{"compound": "ordered CdS0.8Se0.2", "space_group": "I4/m, No. 87", "system": "uniaxially strained by +1% along [001]", "method": "mBJ", "calculated band gap [eV]": 1.40}